Simulation summary

| Crystal | Space group | System | Functional | Result |
|---|---|---|---|---|
| calcium cobalt iron oxide Ca<sub>2</sub>CoFeO<sub>5</sub> | Ima2, orthorhombic | - | r²SCAN+U | ρ 4.12 g cm⁻³; formation energy with respect to competing phases 27 meV per atom |
| Ba<sub>4</sub>Mo<sub>13</sub>N<sub>7</sub>O<sub>14</sub> | R-3m, rhombohedral | - | DFT-r2SCAN | ρ 7.42 g cm⁻³; E<sub>coh</sub> 5.79 eV per atom; density of states at the Fermi level 0.19 per eV per atom |
| tantalum vanadium nitride Ta<sub>4</sub>V<sub>2</sub>N<sub>3</sub> | C2/m, monoclinic | pair: Ta V | PET-OMATPES, in a cluster expansion on structures that the potential relaxed and DFT didn't | disordering temperature from a cluster expansion fitted to a machine-learning potential 390 K; complete disordering temperature (MLIP-based cluster expansion) 397 K; cluster-expansion antisite content at 1000 K based on a machine-learning force field 66.7 %; ordering energy from an MLIP-based cluster expansion 16 meV per atom |
| Fe3VO6 | Pna21 | - | r²SCAN+U | site magnetic moment (max.) 3.88 μ_B |
| La2GeI2 | R-3m | - | DFT-PBE | enthalpy of formation -1.30 eV per atom |
| ClCuTe<sub>3</sub>Y<sub>2</sub> | P3m1, trigonal | - | r²SCAN+rVV10 | ρ 5.35 g cm⁻³; formation energy with respect to competing phases 89 meV per atom; E<sub>coh</sub> 4.53 eV per atom |
| Hg2CdZnSe4 | I-42m | - | DFT-HSE06 | calculated direct band gap 0.78 eV |
| ThC7 | P-3m1 | no spin | r²SCAN+rVV10 | ρ 5.59 g cm⁻³; E<sub>coh</sub> 7.60 eV per atom; density of states at the Fermi level 0.152 per eV per atom |